First-principles data

When orthorhombic Au2GeTe3 in #44 is calculated with TPSS, the DOS within ~0.2 eV of E_F is 0.251 states/eV per atom. We ran SevenNet-0 (machine-learned potential) on tetragonal CaPt2ScZn in #119 (remark: without LO-TO splitting) and found that its maximum zone-center phonon frequency (no LO-TO splitting) is 227 1/cm. We ran GGA-PBEsol on hexagonal NTi3 in #182 and found that its C33 is 317.9 GPa, its C44 is 75.95 GPa, its ν_H is 0.305, its longitudinal sound velocity v_l (polycrystalline) is 7.465 km/s, its v_t (polycrystal) is 3.956 km/s and its elastic-constant Debye temperature T_D is 553.4 K. We ran GGA-PBEsol on Zr2MoTiSi4 in Pm and found that its DOS within ~0.2 eV of E_F is 0.569 states/eV per atom, its Hill-averaged shear modulus G_H is 94.64 GPa, its Hill Young's modulus E_H is 238.6 GPa, its ν_H is 0.261, its longitudinal sound velocity v_l (polycrystalline) is 7.102 km/s and its v_t (polycrystal) is 4.041 km/s. When orthorhombic ordered In0.25Al0.75N in #38 (-2.4% strain along [100], no Poisson relaxation) is calculated with r2SCAN meta-GGA, the mean NN distance is 1.902 Å, the shortest Al–neighbor distance in the first coordination shell is 1.843 Å and the longest Al–X distance (X = first-shell neighbor) is 1.969 Å. We ran HSE06 hybrid DFT on cubic Ag7Si in #225 (remark: without LO-TO splitting) and found that its maximum zone-center phonon frequency (no LO-TO splitting) is 174 1/cm. When ZrV2Ga4 in I4/mmm is calculated with HSE06 hybrid DFT, the atomic volume is 15 A^3/atom. When TiNbCu2Si4 in P4mm is calculated with r2SCAN meta-GGA, the atomic volume is 14 A^3/atom.